Computed values

Se2Te4VW2 in P3m1
functional: r2SCAN+rVV10
net spin moment: 0.1 μB/atom

CoRu7 in P-6m2
functional: r2SCAN+rVV10
net spin moment: 0.2 μB/atom

ordered MnIn0.5Al0.5 in P4/mmm
functional: PBEsol
remark: doubtful: the cells may differ in a second way, such as a distortion that only some of them made, so their differences needn't come from the stated change
net spin moment: 1.2 μB/atom

Co3NiPt2 in P3m1, at the lattice parameters of Ru3Pt2Ni
functional: OFR2
net spin moment: 1.2 μB/atom

Au4MnTiZn2 in P4/mmm
functional: mBEEF
net spin moment: 0.6 μB/atom

Ni3Pt in I4/mmm
functional: r2SCAN+rVV10
net spin moment: 0.7 μB/atom
experiment: Ni0.75Pt0.25 (alloy): saturation moment per atom = 0.44 μB

Al2Fe5Ga in P42/mmc
functional: PBEsol
net spin moment: 0.5 μB/atom

CuNiO2 in C2/m, spins parallel
functional: BEEF-vdW
net spin moment: 0.2 μB/atom